Simulation summary

When polar orthorhombic ZrO2 (space group Pca2_1) with 3.12% of the cations replaced by Gd and 1.56% of the anions replaced by F (fully relaxed at zero stress, one Zr31GdO63F special quasirandom structure, uniform switching path that exchanges the polar and spacer layers) is calculated with r2SCAN+rVV10 (remark: not checked against measurements), the activation barrier for ferroelectric switching is 47.5 meV per formula unit, the energy of the polarization-reversed state with respect to the starting state, for a fixed dopant arrangement is 15.3 meV per formula unit and the Psp (half the switching charge along c) is 52.2 μC cm⁻².

We ran r2SCAN meta-GGA on O interstitial in amorphous InGaZnO4 (cooling rate 3 K/ps) (at a site where it rests at charge 0 as a peroxide ion, with O bonded to Ga at 2.04 Å, Zn at 2.13 Å, In at 2.27 Å, and O bonded to In at 2.16 Å, In at 2.20 Å, Fermi level at the conduction band minimum, against ½O2) (remark: a learned potential made the glass; not checked against measurements, and a related check on crystals missed; a single hole may be bound too weakly; one site in one model) and found that its ΔEf (charge -1) is 0.09 eV.

When gaseous Sb(SiMe3)2 (name: bis(trimethylsilyl)antimony) is calculated with ωB97M-V//ωB97X-D3(BJ) (remark: not checked against measurements; a ground state's spin is unsure), the adiabatic ionization energy (AIE) is 7.10 eV.

When orthorhombic LuSi (#63) is calculated with r2SCAN + SOC + Boltzmann transport (remark: the same calculation in r2SCAN missed its lab check), the a-axis phonon-limited resistivity at 673 K is 126 μΩ cm, the electron-phonon resistivity at 673 K along [010] is 76.8 μΩ cm, the ρph along the c axis at 673 K is 22.9 μΩ cm and the direction-averaged phonon-limited resistivity at 673 K is 46.4 μΩ cm.

When a C atom (bonded to 3 H and C) of intact adsorbed Pt(MeCp)Me3 on bare alpha-Al2O3 (0001) (at a coverage of 0.73/nm²) is calculated with r2SCAN on r2SCAN+rVV10 geometries, the ground-state QTAIM charge of C is 0.01 e, the Bader charge of C with the core hole (hole charge included) is -1.14 e and the Bader electrons gained by the adsorbate upon core-hole creation (overestimates the charge transfer) is 0.07.

When methoxo(methyl)bis(methylcyclopentadienyl)hafnium adsorbed on amorphous SiO2 with 4.1 OH/nm² (1.45 nm² surface unit cell) is calculated with optB88-vdW//r2SCAN+rVV10 (remark: not checked against measurements; one patch of a glass that a learned potential made; the reference surface relaxed to a lower form; the slab has a lower form), the ΔE_ads for the molecularly adsorbed state (negative = stable) is -1.84 eV.

We ran harmonic transition-state theory on optB88-vdW//rev-vdW-DF2 on the surface reaction CH2CHCHCO(ads) + O(ads) → CHCHCHCO(ads) + OH(ads) on Ru(0001) (remark: the same calculation in rev-vdW-DF2 missed its lab check on barriers) and found that its base-10 logarithm of the per-site forward rate constant in s⁻¹ at 200 °C and unit coverages is -4.3, its base-10 logarithm of the per-site forward rate constant in s⁻¹ at 300 °C and unit coverages is -1.2, its base-10 logarithm of the per-site forward rate constant in s⁻¹ at 400 °C and unit coverages is 0.9 and its log10 of the backward rate constant in site⁻¹ s⁻¹ at 300 °C and unit coverages is 2.3.

We ran r2SCAN with HSE06 band edges on the Ni_Cu defect in cubic Cu2O (#224) (remark: spin-orbit coupling matters here, and is left out; less sure for a partly filled d or f shell; this method missed its lab check) and found that its acceptor ionization energy (-/0) is 1.68 eV and its (-/0) thermodynamic transition level below the conduction band edge is 0.35 eV.

When gas-phase formation of the bare In⁺ ion via e⁻ + In(NCO) → In⁺ + NCO + 2e⁻ is calculated with ωB97M-V//ωB97X-D3(BJ) (remark: not checked against measurements), the thermochemical threshold Eth(0 K) is 9.90 eV.

When W on Ir's site at the intrinsic stacking fault on (111) in cubic Ir (#225) is calculated with r2SCAN meta-GGA (remark: this method missed its lab check), the Δγ per 1% of sites (dilute random solution estimate) is -22.6 mJ/m².

We ran r2SCAN+rVV10 on HfCl4 adsorbed on θ-TaN(0001) terminated by a complete layer of NH at the sites of the next N (molecular adsorbate, areal density 1.12 nm⁻²) (remark: an idealized termination) and found that its net atoms-in-molecules (Bader) charge on the adsorbate is -0.19 e and its Φ(with adsorbate) − Φ(without adsorbate) is 3.34 eV.

When H2 adsorbed on TiN(111), with a full layer of O in the places of the next N, and H on one O in three, carrying the product of O-H* + RuO4 → O* and (RuO4·H)* (0.93 nm² surface unit cell) is calculated with transition-state theory on rev-vdW-DF2//r2SCAN+rVV10 (remark: not checked against measurements; a structure isn't fully relaxed; includes a rearrangement of the surface; the adsorbed molecule has a nearly broken bond; the reference surface relaxed to a lower form), the Arrhenius Ea for molecular desorption at 250 °C is 0.88 eV, the log10(k_des/s⁻¹) for molecular desorption at 150 °C is 5.2, the log10(k_des/s⁻¹) for molecular desorption at 250 °C is 7.2, the log10(k_des/s⁻¹) for molecular desorption at 350 °C is 8.6 and the log10(k_des/s⁻¹) for molecular desorption at 450 °C is 9.6.

When an H atom (of a hydroxyl; nearest O at 0.970 and 2.25 Å; its O has Zn at 1.97 Å (which has 4 O), In at 2.14 Å (5 O)) at interstitial H (charge +1; as a hydroxyl; nearest metals Zn at 2.5 Å, Zn at 2.5 Å, In at 2.7 Å, Ga at 2.9 Å and Zn at 3.0 Å) in In-Ga-Zn oxide (amorphous, 1:3:6 metal atomic ratio) is calculated with r2SCAN meta-GGA (remark: such values missed their lab check, which had only other elements; a learned potential made the glass; the structure isn't a minimum in HSE06), the C_Q(²H) is 0.286 MHz and the ηQ is 0.09.

When interstitial Ni in Zr (P63/mmc) is calculated with optB86b-vdW on r2SCAN geometries (remark: not checked against measurements), the heat of solution of Ni from bulk nickel is 0.65 eV.

We ran HSE06+D3(BJ) on an O dangling bond (backed by three Hf) with added H near the interface of amorphous HfO2 on monolayer MoS2 (within non-crystalline HfO2, 2.0 Å from interface no. 1) (remark: one site in one model; a lower structure may be missing; not checked against measurements) and found that its binding energy (positive if bound) relative to a free H atom (Fermi level at mid-gap of monolayer MoS2) is 3.99 eV and its binding energy (positive if bound) relative to a free H atom (Fermi level at the CBM of monolayer MoS2) is 2.93 eV.

We ran RPBE//rev-vdW-DF2 on the dissociation of adsorbed MoNCl2 into adsorbed MoNCl and Cl on Mo/N-terminated β-Mo2N(001) and found that its activation barrier relative to the adsorbed reactant is 0.46 eV.

When the gas-phase dissociative ionization e⁻ + HfCl3(OMe) → HfCl3 + OCH3⁺ (rearranged) + 2 e⁻ is calculated with r2SCAN-D4//ωB97X-D3(BJ) (remark: not checked against measurements), the thermochemical threshold Eth(0 K) is 12.62 eV.

When C2H2 adsorbed on hydroxylated monoclinic ZrO2(-111), with 4.5 bridging OH per nm² (coverage 0.75 per nm², intact) is calculated with rev-vdW-DF2//r2SCAN+rVV10 (remark: not checked against measurements; a bond of the surface opens), the binding energy to the surface (negative if bound) is -0.52 eV.

As measured, InP (F-43m) has a defect level below the conduction band of 0.63 eV (for Ti, deep donor, Ti3+/Ti4+ transition). We ran HSE06 hybrid DFT on the Ti_In defect in zinc blende InP (most stable geometry for each charge state) and found that its (0/+) thermodynamic transition level above the valence band edge is 0.59 eV, its pressure derivative of the (+1/0) level position above the valence-band maximum is 7 meV/GPa and its pressure coefficient of EC − ε(+1/0) is 81 meV/GPa.

We ran r2SCAN ΔSCF on r2SCAN+rVV10 geometries on a surface Al atom (bonded to 6 Ru and 3 Al, and to Cl of the adsorbate; level with the adsorbate-free surface's top heavy atom) beside reacted HfCl4 (split into Cl3Hf (on Al and Ru) and Cl (on Al and Ru)) on clean RuAl(110) slab (at a coverage of 1.00/nm²) (remark: its lab check passed, but had no case like this; its calibration, in a metal, may not carry over; other products may be lower) and found that its Al 2p3/2 XPS peak position on a Fermi-referenced binding-energy scale calibrated with one measured line is 72.42 eV.

We ran B2GP-PLYP-D3(BJ)//ωB97X-D3(BJ) on the H⁻ + GeF2⁺ ion-pair channel of gas-phase GeHF2 under electron impact (remark: not checked against measurements) and found that its thermochemical threshold Eth(0 K) is 11.96 eV.

When the gas-phase dissociative ionization e⁻ + ZnEt(SMe) → Zn(SMe) + C2H5⁺ + 2 e⁻ is calculated with PBE0-D3(BJ)//ωB97X-D3(BJ) (remark: not checked against measurements), the thermochemical threshold Eth(0 K) is 10.86 eV.

When gaseous Al(C2H5)2(dmap) (10 Pa in 100 Pa of N2, dmap: 1-dimethylamino-2-propoxide) is calculated with unimolecular rate theory on CCSD(T)//PBE0-D3(BJ) (remark: the same calculation in ωB97M-V missed its lab check on main-group rates), the log10 k_uni (k_uni in s⁻¹, summed over all one-step decomposition channels) at 100 °C is -16.7, the log10 k_uni (k_uni in s⁻¹, summed over all one-step decomposition channels) at 200 °C is -10.4, the log10 k_uni (k_uni in s⁻¹, summed over all one-step decomposition channels) at 300 °C is -6.3, the log10 k_uni (k_uni in s⁻¹, summed over all one-step decomposition channels) at 400 °C is -3.4 and the decomposition temperature at a total one-step unimolecular rate of 0.01 s⁻¹ is 460 °C.

We ran DFT (PBEsol) on tetragonal (P42/nmc) HfO2:Ca with Ca at a cation-site fraction of 3.12% and compensating V_O at an O-site fraction of 1.56% (on a (001) polar-phase template at -3% epitaxial strain, in its own energetically favored orientation, one Hf31CaO63 quasirandom configuration) (remark: not checked against measurements) and found that its average high-frequency dielectric constant ε∞ is 5.12.

We ran r2SCAN meta-GGA on phosphorus at the coincidence-lattice interface of copper (111) with the (0001) face of β-phase Si3N4 (substitutional at the most loosely packed Cu site, 0.50 nm² per solute, 9:1 supercell matching, rotation 0°, in-plane strain in Si3N4 of -0.3% and -0.3%) (remark: not checked against measurements; an idealized interface, with no sites tried inside the Si3N4) and found that its impurity segregation energy with respect to the substitutional position in bulk Cu (negative = attractive) is -0.52 eV.

When the band of the bend of NH bonded to three Ga (12 modes per cell) on GaN(10-10), with one F on each top Ga and one H on each top N (1.0 nm² cell) is calculated with rev-vdW-DF2, the intensity-weighted average harmonic wavenumber is 970 cm-1.

We ran r2SCAN+rVV10//rev-vdW-DF2 on the elementary step RhHCl2* + H* → RhCl2* + H2* on Al/Rh-terminated RhAl(110) (remark: this method puts whole depositions too far uphill) and found that its reaction energy for separately adsorbed reactants and products is 0.16 eV.

When SiClCH3 adsorbed on Si-terminated NbSi2(10-12) is calculated with r2SCAN+rVV10//rev-vdW-DF2 (remark: the same calculation in rev-vdW-DF2 missed its lab check), the formation energy with CH4(g), SiH4(g), HCl(g) and H2(g) as reference species is -1.28 eV.

When one aluminum atom on free-standing graphene with a six-atom hole (one ring) whose 6 rim atoms each carry one fluorine atom (adsorption configuration, supercell of 72 atoms excluding the adatom) is calculated with r2SCAN+rVV10, the Φ (atom side) is 4.13 eV.

When the F_O-Ga_Hf associate in monoclinic HfO4Zr (#7) (polar orthorhombic phase, Hf and Zr in alternate (001) planes, charge 0, on the O site with 2 Hf at 2.04 to 2.13 Å and 1 Zr at 2.17 Å, atom: Hf with 1 F at 2.07 Å and 6 O at 2.09 to 2.23 Å, 2.1 Å from the defect) is calculated with r2SCAN meta-GGA, the Hf Bader charge q (ground state) is 2.68 e and the Bader charge difference Δq of Hf (defective minus pristine crystal) is 0.01 e.

We ran PBE0-D3(BJ)/SMD//B3LYP-D4 on the aqueous oxidation of the Si-Si bond of SiH2-SiH2 in the ring SiH2(SiH2)4 (a cluster model of amorphous silicon) by HO2⁻ (extra explicit H2O: 3, etchant: 1 mol/L, reaction type: multistep oxidation) (remark: this method missed its lab check) and found that its Δ‡G at 25 °C (greatest increase from the reactants or any preceding local minimum) is 45.0 kJ mol⁻¹ and its log10 of the Eyring rate constant per bond (s⁻¹) at 25 °C and 1 M etchant is 4.9.

When wurtzite Al0.83Sc0.17N with In on 8.33% of the cation sites (stress-free, one quasi-random Al36Sc8In4N48 cell) is calculated with r2SCAN+rVV10, the effective number of nearest neighbors of Al is 4.0, the average bond length of Al is 1.903 Å, the effective number of nearest neighbors of In is 4.0, the average bond length of In is 2.115 Å, the effective number of nearest neighbors of Sc is 4.0 and the average bond length of Sc is 2.070 Å.